Formula; Space group; System; Functional; Remark; Result
AlTiW; #194; -; rev-vdW-DF2; -; DOS within ~0.2 eV of EF 0.558 states/eV per atom
AgF₆Sn; #2; -; optB88-vdW; -; DOS within ~0.2 eV of EF 0.600 states/eV per atom
As₂BaLaNi₂; #164; -; DFT-HSE06; -; DOS within ~0.2 eV of EF 0.252 states/eV per atom
IrMgPtSc; #216; -; revTPSS; doubtful; DOS within ~0.2 eV of EF 0.339 states/eV per atom
CoRh4Al5; P4/m; -; DFT-r2SCAN; -; DOS within ~0.2 eV of EF 0.290 states/eV per atom
Ir₂PtTi₃; #123; -2.4% equibiaxial strain in (001); DFT-r2SCAN; -; "DOS within ~0.2 eV of EF 0.924 states/eV per atom; strain-induced change in total energy 23.02 meV per atom; average of the two in-plane principal stresses (tension taken as positive) -10.13 GPa"
Al₃Ru₄W; #139; -; DFT-HSE06; -; "DOS within ~0.2 eV of EF 0.203 states/eV per atom; shear modulus (VRH average) 145.2 GPa; VRH Young's modulus 367.5 GPa; single-crystal elastic constant C11 461.9 GPa; single-crystal elastic constant C12 168.1 GPa; single-crystal elastic constant C13 156.2 GPa"
Fe5Pt; Cmmm; -; DFT (LDA); -; "DOS within ~0.2 eV of EF 0.804 states/eV per atom; spin polarization around the Fermi energy -32.04 %; maximum site-projected spin moment 2.644 μ_B"